DFT results

Within r²SCAN, W<sub>2</sub>Au<sub>10</sub>Zn<sub>3</sub>Pd in #38 (-1.5% biaxial (001) strain at constant perpendicular cell length) is found to have a mean nearest-neighbor separation of 2.747 Å, a shortest Au–X distance (X in the first shell) of 2.731 Å and a longest center-to-vertex distance in the Au coordination polyhedron of 2.982 Å. C<sub>26</sub>H<sub>12</sub>Se<sub>8</sub> in #2 (keeping the C<sub>26</sub>H<sub>12</sub>S<sub>8</sub> lattice) was studied in rVV10, where its mean nearest-neighbor separation equals 1.317 Å and its mean distance d<sub>avg</sub> of the 2 nearest atoms from the Se site equals 1.898 Å. Within r²SCAN, ZrVNi<sub>2</sub>Ge<sub>4</sub> in #99 (keeping the ZrTiNi<sub>2</sub>Ge<sub>4</sub> lattice) is found to have a mean nearest-neighbor separation of 2.533 Å and a mean distance d<sub>avg</sub> of the 12 nearest atoms from the V site of 2.772 Å. Rb<sub>2</sub>TeCl<sub>6</sub> in #225 (keeping the Rb<sub>2</sub>TeBr<sub>6</sub> lattice) was studied in r²SCAN, where its mean nearest-neighbor separation equals 2.847 Å and its mean distance between the Cl site and its first-shell neighbors equals 2.562 Å.